Relaxed structures from a DFT study of interstitial Zn at the 90° Shockley partial in Si (Fd-3m)

They can include metastable forms and reference structures, such as a clean host or a free molecule. Learned potentials proposed many of the starting structures, and made any amorphous part.

The defect in the dipole's cell (Si576Zn, charge +2, net moment 0.7 μB), relaxed in r2SCAN:
577
Lattice="18.8433 -18.9121 -0.0004 21.0148 18.9121 -0.0003 0 0 15.3992" pbc="T T T"
Si 16.459 -12.987 0.049
Si 23.084 -12.991 0.046
Si 18.674 -12.202 0.041
Si 25.257 -12.157 0.037
Si 11.928 -9.847 0.03
Si 14.168 -9.05 -0.001
Si 9.706 -5.789 0.047
Si 30.709 5.835 0.033
Si 32.959 6.662 0.048
Si 26.254 9.059 0.001
Si 28.493 9.858 0.032
Si 15.172 12.173 0.034
Si 21.758 12.212 0.04
Si 17.35 12.995 0.044
Si 23.974 12.997 0.049
Si 21.012 -16.152 0.104
Si 16.572 -15.346 0.092
Si 7.476 -6.655 0.052
Si 9.697 -3.373 0.069
Si 31.769 -2.88 0.094
Si 5.074 -2.749 0.11
Si 35.378 2.753 0.113
Si 8.648 2.897 0.13
Si 30.751 3.407 0.083
Si 4.347 3.568 0.103
Si 17.258 15.346 0.103
Si 23.877 15.358 0.094
Si 19.433 16.159 0.101
Si 37.974 -0.394 0.194
Si 2.491 0.403 0.194
Si 4.746 -0.394 0.262
Si 35.723 0.402 0.26
Si 31.339 -0.597 0.52
Si 9.092 0.619 0.532
Si 11.36 0.629 1.423
Si 28.989 -0.632 1.463
Si 15.736 -0.395 1.689
Si 24.603 0.415 1.748
Si 26.362 -5.933 1.848
Si 26.412 -3.597 1.815
Si 13.146 -3.474 1.823
Si 19.887 -3.542 1.83
Si 28.631 -2.92 1.801
Si 15.444 -2.742 1.819
Si 22.12 -2.739 1.824
Si 22.362 -0.386 1.774
Si 17.996 0.396 1.754
Si 18.28 2.746 1.814
Si 24.943 2.755 1.831
Si 11.776 2.911 1.782
Si 13.989 3.598 1.8
Si 20.514 3.552 1.828
Si 14.052 5.937 1.841
Si 15.293 -9.836 1.929
Si 21.943 -9.845 1.919
Si 28.519 -9.795 1.865
Si 17.524 -9.055 1.918
Si 24.14 -9.041 1.909
Si 30.738 -6.785 1.862
Si 17.553 -6.691 1.876
Si 24.155 -6.698 1.869
Si 13.083 -5.855 1.879
Si 19.785 -5.902 1.868
Si 27.245 3.492 1.877
Si 20.628 5.911 1.867
Si 27.329 5.872 1.883
Si 16.257 6.706 1.863
Si 22.86 6.703 1.877
Si 9.686 6.801 1.859
Si 16.281 9.051 1.904
Si 22.898 9.066 1.918
Si 11.904 9.81 1.864
Si 25.13 9.848 1.93
Si 18.48 9.852 1.917
Si 17.704 -16.142 2.027
Si 19.901 -15.349 2.021
Si 13.095 -13.013 1.982
Si 19.787 -12.992 1.972
Si 15.322 -12.207 1.967
Si 21.985 -12.199 1.965
Si 10.814 -9.028 1.959
Si 10.827 -6.622 1.96
Si 32.912 -5.965 1.954
Si 6.321 -5.888 1.983
Si 32.854 -3.625 2.023
Si 6.249 -3.515 2.022
Si 34.994 -2.759 2.028
Si 8.469 -2.65 2.03
Si 31.974 2.666 2.041
Si 5.442 2.768 2.039
Si 34.196 3.53 2.017
Si 7.57 3.662 2.042
Si 7.508 5.993 1.969
Si 29.59 6.628 1.966
Si 29.609 9.035 1.957
Si 18.447 12.206 1.963
Si 25.11 12.219 1.968
Si 20.645 13.001 1.971
Si 20.543 15.358 2.019
Si 22.741 16.15 2.027
Si 1.425 -0.401 2.114
Si 39.035 0.411 2.113
Si 34.623 -0.414 2.191
Si 5.812 0.421 2.21
Si 8.09 -0.313 2.392
Si 32.339 0.33 2.386
Si 12.371 -0.305 3.418
Si 28.004 0.315 3.447
Si 25.718 -0.4 3.616
Si 14.663 0.407 3.591
Si 29.648 -3.751 3.748
Si 25.411 -2.744 3.731
Si 12.024 -2.647 3.74
Si 19.059 -0.399 3.692
Si 21.305 0.412 3.704
Si 14.994 2.751 3.718
Si 17.215 3.541 3.742
Si 10.773 3.759 3.732
Si 18.636 -9.84 3.848
Si 25.224 -9.825 3.839
Si 27.421 -9.051 3.793
Si 14.167 -9.048 3.85
Si 20.851 -9.05 3.839
Si 14.194 -6.667 3.809
Si 20.878 -6.69 3.798
Si 27.421 -6.731 3.776
Si 29.641 -6.055 3.775
Si 16.447 -5.903 3.796
Si 23.092 -5.89 3.789
Si 16.544 -3.539 3.751
Si 23.19 -3.533 3.751
Si 18.803 -2.752 3.751
Si 28.394 2.649 3.763
Si 21.595 2.762 3.753
Si 23.854 3.555 3.763
Si 17.322 5.899 3.784
Si 23.964 5.916 3.799
Si 10.778 6.064 3.773
Si 12.998 6.742 3.77
Si 19.537 6.699 3.796
Si 26.219 6.68 3.815
Si 13.001 9.063 3.792
Si 19.572 9.058 3.837
Si 15.196 9.844 3.829
Si 21.787 9.851 3.848
Si 16.563 -15.347 3.941
Si 16.457 -12.987 3.898
Si 23.083 -12.992 3.896
Si 18.673 -12.201 3.89
Si 25.257 -12.159 3.888
Si 11.929 -9.849 3.883
Si 7.478 -6.657 3.901
Si 9.707 -5.789 3.897
Si 9.697 -3.373 3.918
Si 30.725 3.383 3.922
Si 30.718 5.797 3.898
Si 32.95 6.665 3.901
Si 26.255 9.06 3.851
Si 28.494 9.856 3.883
Si 15.166 12.181 3.876
Si 21.758 12.212 3.89
Si 17.345 13.002 3.89
Si 23.974 12.997 3.899
Si 17.246 15.355 3.946
Si 23.877 15.357 3.943
Si 19.425 16.161 3.948
Si 21.012 -16.152 3.954
Si 31.773 -2.878 3.966
Si 5.074 -2.75 3.959
Si 37.951 -0.393 4.035
Si 2.494 0.403 4.044
Si 35.365 2.758 3.957
Si 8.648 2.897 3.979
Si 4.347 3.567 3.953
Si 4.748 -0.394 4.111
Si 35.69 0.402 4.094
Si 31.321 -0.602 4.375
Si 9.092 0.619 4.382
Si 29.054 -0.616 5.284
Si 11.359 0.629 5.273
Si 15.734 -0.395 5.543
Si 28.642 -2.898 5.643
Si 22.398 -0.386 5.613
Si 17.991 0.397 5.61
Si 24.658 0.408 5.563
Si 11.775 2.911 5.632
Si 13.988 3.6 5.65
Si 28.519 -9.797 5.716
Si 30.738 -6.786 5.711
Si 17.555 -6.69 5.726
Si 24.161 -6.693 5.718
Si 13.083 -5.854 5.729
Si 19.788 -5.9 5.718
Si 26.366 -5.924 5.696
Si 26.428 -3.586 5.661
Si 13.145 -3.474 5.674
Si 19.893 -3.54 5.679
Si 15.443 -2.741 5.67
Si 22.128 -2.736 5.672
Si 18.278 2.747 5.666
Si 24.966 2.752 5.676
Si 27.266 3.487 5.687
Si 20.513 3.552 5.681
Si 14.051 5.939 5.692
Si 20.628 5.912 5.717
Si 27.337 5.866 5.732
Si 16.256 6.708 5.711
Si 22.86 6.704 5.729
Si 9.686 6.799 5.71
Si 11.903 9.81 5.715
Si 13.094 -13.014 5.83
Si 19.787 -12.992 5.821
Si 15.32 -12.207 5.817
Si 21.986 -12.198 5.814
Si 15.294 -9.836 5.779
Si 21.945 -9.843 5.769
Si 17.525 -9.054 5.768
Si 10.814 -9.025 5.808
Si 24.141 -9.038 5.758
Si 10.827 -6.621 5.81
Si 32.916 -5.977 5.809
Si 6.322 -5.888 5.832
Si 7.508 5.992 5.819
Si 29.594 6.631 5.81
Si 29.61 9.035 5.809
Si 16.28 9.054 5.75
Si 22.899 9.066 5.768
Si 25.13 9.848 5.78
Si 18.478 9.855 5.764
Si 18.444 12.21 5.809
Si 25.111 12.219 5.818
Si 20.643 13.002 5.819
Si 17.7 -16.142 5.873
Si 19.899 -15.349 5.869
Si 32.859 -3.645 5.876
Si 6.25 -3.516 5.87
Si 34.992 -2.758 5.879
Si 8.47 -2.65 5.879
Si 31.964 2.659 5.876
Si 5.443 2.767 5.888
Si 34.185 3.527 5.866
Si 7.571 3.661 5.891
Si 20.54 15.359 5.865
Si 22.739 16.151 5.874
Si 1.419 -0.401 5.957
Si 34.626 -0.412 6.044
Si 39.027 0.41 5.951
Si 5.815 0.421 6.058
Si 8.092 -0.313 6.242
Si 32.345 0.322 6.23
Si 12.368 -0.305 7.268
Si 28.045 0.318 7.282
Si 14.658 0.408 7.441
Si 19.075 -0.398 7.538
Si 25.75 -0.395 7.455
Si 21.33 0.41 7.543
Si 27.422 -9.047 7.642
Si 20.882 -6.688 7.647
Si 27.424 -6.727 7.625
Si 29.643 -6.048 7.624
Si 16.449 -5.901 7.645
Si 23.096 -5.885 7.638
Si 29.651 -3.744 7.591
Si 16.547 -3.537 7.6
Si 23.199 -3.528 7.598
Si 18.807 -2.75 7.6
Si 25.421 -2.738 7.576
Si 12.022 -2.647 7.59
Si 28.399 2.658 7.597
Si 14.992 2.752 7.568
Si 21.604 2.761 7.6
Si 17.213 3.543 7.592
Si 23.865 3.551 7.604
Si 10.773 3.759 7.583
Si 17.32 5.901 7.633
Si 23.968 5.914 7.647
Si 10.778 6.064 7.624
Si 12.996 6.744 7.622
Si 19.536 6.701 7.644
Si 12.999 9.066 7.644
Si 16.459 -12.986 7.746
Si 23.084 -12.991 7.745
Si 18.674 -12.2 7.74
Si 25.257 -12.157 7.737
Si 11.931 -9.847 7.732
Si 18.638 -9.839 7.697
Si 25.225 -9.823 7.688
Si 14.169 -9.047 7.699
Si 20.853 -9.047 7.688
Si 14.196 -6.666 7.658
Si 9.706 -5.788 7.747
Si 30.721 5.799 7.743
Si 26.222 6.68 7.66
Si 32.951 6.667 7.748
Si 19.572 9.059 7.684
Si 26.256 9.059 7.701
Si 15.198 9.835 7.681
Si 21.787 9.851 7.697
Si 28.494 9.859 7.731
Si 15.171 12.169 7.726
Si 21.758 12.212 7.737
Si 17.346 13 7.739
Si 23.974 12.997 7.748
Si 21.013 -16.152 7.801
Si 16.564 -15.345 7.789
Si 7.477 -6.655 7.752
Si 9.696 -3.373 7.768
Si 31.779 -2.882 7.813
Si 5.074 -2.75 7.807
Si 35.367 2.759 7.8
Si 8.648 2.897 7.829
Si 30.73 3.384 7.762
Si 4.347 3.568 7.802
Si 17.25 15.353 7.791
Si 23.877 15.357 7.791
Si 19.428 16.16 7.797
Si 37.963 -0.393 7.881
Si 2.495 0.404 7.886
Si 35.709 0.405 7.936
Si 4.748 -0.394 7.957
Si 31.343 -0.604 8.223
Si 9.09 0.619 8.233
Si 29.074 -0.611 9.134
Si 11.357 0.629 9.124
Si 15.734 -0.394 9.388
Si 24.677 0.408 9.405
Si 26.369 -5.92 9.545
Si 26.433 -3.582 9.507
Si 13.145 -3.473 9.523
Si 19.897 -3.539 9.528
Si 28.648 -2.89 9.49
Si 15.443 -2.741 9.518
Si 22.133 -2.734 9.519
Si 22.412 -0.384 9.46
Si 17.994 0.398 9.451
Si 18.279 2.747 9.513
Si 24.971 2.753 9.523
Si 11.775 2.911 9.483
Si 27.271 3.491 9.525
Si 13.988 3.599 9.5
Si 20.514 3.553 9.525
Si 14.051 5.938 9.542
Si 15.295 -9.834 9.628
Si 21.947 -9.841 9.618
Si 28.519 -9.794 9.566
Si 17.526 -9.052 9.617
Si 24.143 -9.035 9.608
Si 30.734 -6.777 9.564
Si 17.557 -6.689 9.575
Si 24.163 -6.69 9.567
Si 13.083 -5.854 9.578
Si 19.79 -5.899 9.567
Si 20.628 5.912 9.565
Si 27.338 5.869 9.579
Si 16.257 6.707 9.563
Si 22.86 6.702 9.575
Si 9.686 6.801 9.56
Si 16.281 9.052 9.603
Si 22.898 9.066 9.617
Si 11.901 9.817 9.567
Si 25.13 9.847 9.629
Si 18.48 9.851 9.614
Si 17.707 -16.14 9.718
Si 19.904 -15.346 9.717
Si 13.098 -13.011 9.676
Si 19.789 -12.99 9.67
Si 15.324 -12.205 9.665
Si 21.987 -12.196 9.664
Si 10.815 -9.024 9.657
Si 10.827 -6.62 9.66
Si 32.92 -5.987 9.657
Si 6.321 -5.887 9.681
Si 32.869 -3.658 9.713
Si 6.248 -3.514 9.721
Si 34.999 -2.764 9.726
Si 8.468 -2.65 9.729
Si 31.973 2.661 9.716
Si 5.441 2.767 9.738
Si 34.192 3.53 9.711
Si 7.57 3.662 9.742
Si 7.507 5.993 9.669
Si 29.595 6.635 9.652
Si 29.61 9.038 9.656
Si 18.448 12.205 9.655
Si 25.109 12.219 9.668
Si 20.646 13.001 9.668
Si 20.544 15.357 9.712
Si 22.742 16.15 9.722
Si 1.432 -0.4 9.803
Si 39.047 0.414 9.79
Si 34.654 -0.415 9.881
Si 5.809 0.421 9.909
Si 8.088 -0.313 10.092
Si 32.384 0.328 10.062
Si 12.37 -0.305 11.118
Si 28.053 0.329 11.127
Si 25.757 -0.395 11.307
Si 14.661 0.407 11.289
Si 29.649 -3.727 11.446
Si 16.545 -3.538 11.448
Si 23.2 -3.527 11.448
Si 18.804 -2.751 11.446
Si 25.423 -2.736 11.424
Si 12.023 -2.647 11.44
Si 19.068 -0.398 11.381
Si 21.319 0.41 11.38
Si 28.403 2.664 11.44
Si 14.994 2.751 11.417
Si 21.599 2.761 11.446
Si 17.215 3.541 11.441
Si 23.859 3.551 11.447
Si 10.773 3.759 11.432
Si 18.639 -9.838 11.547
Si 25.225 -9.821 11.538
Si 14.169 -9.047 11.548
Si 20.854 -9.046 11.537
Si 27.422 -9.044 11.493
Si 14.195 -6.666 11.507
Si 20.882 -6.687 11.497
Si 27.422 -6.722 11.476
Si 29.639 -6.037 11.479
Si 16.448 -5.902 11.494
Si 23.097 -5.884 11.487
Si 17.322 5.899 11.483
Si 23.966 5.913 11.496
Si 10.778 6.064 11.473
Si 12.997 6.743 11.47
Si 19.536 6.7 11.494
Si 26.22 6.678 11.506
Si 13.001 9.064 11.491
Si 19.572 9.059 11.536
Si 15.199 9.837 11.534
Si 21.787 9.851 11.546
Si 16.576 -15.343 11.637
Si 16.463 -12.984 11.595
Si 23.084 -12.99 11.595
Si 18.677 -12.198 11.59
Si 25.257 -12.156 11.587
Si 11.931 -9.846 11.58
Si 7.476 -6.654 11.601
Si 9.706 -5.788 11.596
Si 9.696 -3.373 11.618
Si 31.794 -2.904 11.65
Si 35.383 2.758 11.637
Si 30.736 3.395 11.596
Si 30.723 5.809 11.585
Si 32.955 6.668 11.594
Si 26.255 9.059 11.551
Si 28.493 9.86 11.579
Si 15.173 12.172 11.58
Si 21.758 12.212 11.588
Si 17.352 12.992 11.586
Si 23.974 12.997 11.598
Si 17.262 15.342 11.633
Si 23.876 15.358 11.642
Si 19.436 16.158 11.645
Si 21.012 -16.151 11.652
Si 5.073 -2.749 11.659
Si 37.994 -0.393 11.72
Si 2.491 0.404 11.741
Si 8.647 2.897 11.679
Si 4.347 3.568 11.653
Si 4.745 -0.393 11.811
Si 35.756 0.41 11.755
Si 31.401 -0.622 12.035
Si 9.09 0.619 12.082
Si 29.071 -0.583 12.994
Si 11.358 0.628 12.973
Si 15.736 -0.395 13.238
Si 24.64 0.407 13.236
Si 22.385 -0.387 13.3
Si 17.996 0.397 13.301
Si 11.775 2.91 13.332
Si 13.988 3.598 13.349
Si 28.52 -9.794 13.415
Si 30.74 -6.78 13.408
Si 17.554 -6.691 13.424
Si 24.165 -6.685 13.418
Si 13.083 -5.855 13.428
Si 19.786 -5.902 13.416
Si 26.373 -5.91 13.397
Si 26.435 -3.565 13.361
Si 13.146 -3.474 13.372
Si 19.889 -3.542 13.375
Si 28.659 -2.879 13.364
Si 15.444 -2.741 13.367
Si 22.123 -2.738 13.365
Si 18.28 2.746 13.363
Si 24.952 2.75 13.37
Si 27.25 3.484 13.357
Si 20.515 3.552 13.375
Si 14.052 5.937 13.391
Si 20.628 5.911 13.416
Si 27.331 5.866 13.429
Si 16.257 6.706 13.413
Si 22.86 6.702 13.425
Si 9.687 6.801 13.409
Si 11.905 9.814 13.414
Si 13.097 -13.013 13.524
Si 19.789 -12.99 13.521
Si 15.326 -12.208 13.515
Si 21.988 -12.195 13.514
Si 15.294 -9.837 13.477
Si 21.948 -9.839 13.468
Si 17.525 -9.055 13.467
Si 10.814 -9.025 13.506
Si 24.145 -9.031 13.457
Si 10.827 -6.62 13.509
Si 32.922 -5.978 13.512
Si 6.321 -5.887 13.532
Si 32 2.674 13.538
Si 7.508 5.994 13.519
Si 29.587 6.637 13.491
Si 29.608 9.041 13.505
Si 16.282 9.051 13.454
Si 22.898 9.066 13.467
Si 25.13 9.848 13.479
Si 18.48 9.853 13.465
Si 18.447 12.207 13.51
Si 25.11 12.219 13.518
Si 20.646 13.001 13.52
Si 17.705 -16.141 13.573
Si 19.902 -15.347 13.569
Si 32.873 -3.642 13.57
Si 6.248 -3.515 13.571
Si 35.022 -2.787 13.573
Si 8.469 -2.65 13.579
Si 5.441 2.768 13.588
Si 34.236 3.527 13.565
Si 7.57 3.662 13.591
Si 20.543 15.358 13.567
Si 22.741 16.151 13.575
Si 1.424 -0.4 13.661
Si 34.77 -0.436 13.712
Si 39.034 0.411 13.656
Si 5.811 0.421 13.759
Si 8.089 -0.313 13.942
Si 32.522 0.285 13.854
Zn 30.171 1.074 14.502
Si 12.371 -0.305 14.967
Si 27.834 0.266 15.053
Si 14.662 0.406 15.139
Si 19.068 -0.399 15.233
Si 25.58 -0.43 15.189
Si 21.32 0.41 15.236
Si 27.422 -9.047 15.341
Si 20.872 -6.696 15.347
Si 27.421 -6.726 15.324
Si 29.643 -6.057 15.324
Si 16.448 -5.903 15.345
Si 23.084 -5.899 15.338
Si 29.645 -3.75 15.3
Si 16.545 -3.539 15.299
Si 23.17 -3.547 15.299
Si 18.805 -2.752 15.297
Si 25.387 -2.773 15.283
Si 12.023 -2.647 15.289
Si 28.302 2.665 15.313
Si 14.995 2.75 15.266
Si 21.599 2.761 15.298
Si 17.215 3.541 15.291
Si 23.859 3.553 15.302
Si 10.773 3.759 15.282
Si 17.322 5.898 15.333
Si 23.965 5.915 15.346
Si 10.779 6.064 15.323
Si 12.998 6.742 15.32
Si 19.537 6.7 15.344
Si 13.001 9.063 15.341
Si 18.635 -9.842 15.397
Si 25.224 -9.822 15.387
Si 20.849 -9.053 15.388
Si 14.194 -6.668 15.357
Si 26.218 6.678 15.359
Si 19.572 9.059 15.386
Si 15.198 9.838 15.383
Si 21.787 9.851 15.397
